Simulation summary

Crystal; System; Method; Remark; Stable charge with the Fermi level at the VBM of amorphous InGaZnO4 [e]; Stable charge with the Fermi level at the CBM of amorphous InGaZnO4 [e]
nitrogen substituting for oxygen near the interface of amorphous SiO2 on amorphous InGaZnO4; 1.3 Å into the a-SiO2 from interface 1; HISS; "one site in one model; shallow levels aren't counted"; 1; -1